Computed values

1. hexagonal Ba2MgCl6 (P-62m): r²SCAN+rVV10 (remark: without LO-TO splitting) ω_max(Γ) 260 1/cm
2. Na3La3Sn2Se8 (R3m): r²SCAN D_calc 4.91 g/cm3, formation energy with respect to competing phases 6 meV/atom, cohesive energy per atom 4.24 eV/atom
3. monoclinic IrSiS (P21/c): r²SCAN D_calc 8.76 g/cm3, formation energy with respect to competing phases -24 meV/atom, cohesive energy per atom 5.64 eV/atom
4. orthorhombic Cs2PdSe2 (Immm): r²SCAN+rVV10 magnetic moment 0.00 μ_B/atom
5. tetragonal ZnIn2Te4 (I-42m): HSE calculated Eg (direct) 1.41 eV [experimental value: ZnIn2Te4 (phase not stated): smallest direct gap = 1.87 eV (300 K, unpolarized, reflection)]
6. monoclinic BiAlCl6 (P21/c): r²SCAN+rVV10 formation energy per atom -1.53 eV/atom
7. orthorhombic Li3La (Cmcm): r²SCAN magnetic moment 0.00 μ_B/atom
8. monoclinic Na2MgSiS4 (C2): HSE calculated Eg (direct) 4.62 eV
9. tetragonal Dy2BiN (P4/nmm): r²SCAN (remark: 4f levels left out) calculated electronic band gap 0.00 eV
10. monoclinic H2OF3 (P2): r²SCAN+rVV10 cell volume per atom 10.2 A^3/atom
11. tetragonal Ba2Mg (I4/mmm): anisotropic Eliashberg theory in PBEsol Tc (aniso. Eliashberg) 0.3 K
12. orthorhombic Cs2AgPbCl5 (Ima2): r²SCAN D_calc 3.89 g/cm3, formation energy with respect to competing phases 23 meV/atom, cohesive energy per atom 3.13 eV/atom
13. monoclinic Y3InSb4O16 (P2): HSE calculated SOC-corrected band gap 3.63 eV, D_calc 5.99 g/cm3, formation energy with respect to competing phases 115 meV/atom
14. monoclinic CsHBr4 (Cm): r²SCAN cell volume per atom 33.7 A^3/atom
15. monoclinic Sr2Ti3O8 (C2/m): r²SCAN magnetic moment 0.00 μ_B/atom
16. hexagonal LiTc3Pd2 (P-6m2): anisotropic Eliashberg theory in r²SCAN superconducting transition temperature from anisotropic Eliashberg theory with the r2SCAN functional 15.9 K
17. monoclinic Na2ZnNiO4 (P2/c): r²SCAN magnetic moment 0.00 μ_B/atom
18. trigonal Li7TiSi (P3m1): r²SCAN calculated electronic band gap 0.00 eV
19. LiCu2AlP2 (P-4m2): r²SCAN calculated Eg (direct) 0.64 eV
20. trigonal CaPbSb2Br4 (P3m1): HSE calculated Eg (direct) 1.41 eV
21. monoclinic LaCo2B2 (P21/c): a learned potential, Reuss's bound at 300 K, on a structure that the potential relaxed and DFT didn't KR (300 K, MLIP) 151.1 GPa
22. hexagonal HfZrAu2Ga2 (P-6m2): r²SCAN cell volume per atom 18.4 A^3/atom
23. tetragonal CaAg2Ge2 (I4/mmm): r²SCAN electrical resistivity due to phonon scattering at room temperature along the least resistive direction 8.43 μΩ cm, maximum-to-minimum directional resistivity ratio 1.70, Ziman resistivity ρe-ph at T = 77 K (r²SCAN) 2.07 μΩ cm, temperature coefficient of the phonon-limited resistivity at room temperature in r2SCAN 0.35 % per K, Drude momentum relaxation time at room temperature calculated with r²SCAN 14.4 fs, ħω_p (r²SCAN) 5.40 eV
24. tetragonal W2ReOs4BeB2 (P4/mbm): r²SCAN cell volume per atom 12.1 A^3/atom